Compound  System  Method  Remark  Forward H/D kinetic isotope effect at 125 °C  Forward H/D kinetic isotope effect at 400 °C
dangling bond on an As atom back-bonded to one As, one Ga and one In, near the interface between Al2O3 and In0.5Ga0.5As(001) terminated by As  1.3 Å into the In0.5Ga0.5As from interface 1, the upper As-terminated (001) face of In0.5Ga0.5As against Al2O3, total charge 0, reaction: As-H → bare As + H on a nearby anion  r2SCAN + harmonic transition-state theory  one path at one site in one model; only H's modes are counted; no tunnelling; not checked against measurements  2.1  1.7
unsaturated bond on a Si atom bonded to three other Si atoms, close to the interface of SiO2 on Si(001)  0.7 Å into the Si from interface 2, total charge 0, reaction: Si-H → bare Si + H in a nearby bond  r2SCAN + harmonic transition-state theory  one path at one site in one model; only H's modes are counted; no tunnelling; the same calculation in HSE06 missed its lab check  1.9  1.6